DFT results

LiNbO2 (0001) covered by cubic C (111) by r²SCAN+rVV10 -> work of separation 0.83 J/m², shortest distance across 2.22 Å
CoO (100) covered by V3B4 (001) by r²SCAN+rVV10 (remark: this method failed a lab check: work of separation) -> work of separation 5.15 J/m²
Cmcm MgTi2O5(001) on I-43d Sc4C3(110) by r²SCAN+rVV10 -> work of separation 2.21 J/m²
P21/m TaSe3(001) on Ia-3d Y3Al5O12(110) by r²SCAN+rVV10 (remark: this method failed a lab check: work of separation) -> work of separation 0.60 J/m²
P-43m Cu3VS4(100) on Cmc21 Rb2Se3(010) by r²SCAN+rVV10 -> work of separation 0.61 J/m², interface dipole 2.29 eV
P-43m Cu3VSe4(110) on P21/c LaTaO4(100) by r²SCAN+rVV10 -> work of separation 0.63 J/m², interface dipole 2.09 eV
CaH2 (001) covered by NiSb (0001) by r²SCAN+rVV10 (remark: this method failed a lab check: work of separation) -> work of separation 1.14 J/m²
TiAlN2 (001) [rock salt (100)] covered by MnPt (001) by r²SCAN+rVV10 -> work of separation 3.58 J/m², contact potential 3.59 eV